DFT results

## NH₂NH adsorbed on the Ru(0001) surface with 1.9 preadsorbed Cp ligands per nm², surface cell area 1.59 nm²
RPBE//rev-vdW-DF2 results
remark: the same calculation in rev-vdW-DF2 missed its lab check on clean surfaces; the clean surface's cell may differ in width
E_ads − E_ads(clean surface), positive if weaker: 0.48 eV

## atomic H on Cp-precovered Mo(110) (1.7 Cp/nm²), surface cell area 1.75 nm²
rev-vdW-DF2 results
remark: this method missed its lab check on clean surfaces; the clean surface's cell may differ in width
E_ads − E_ads(clean surface), positive if weaker: 0.02 eV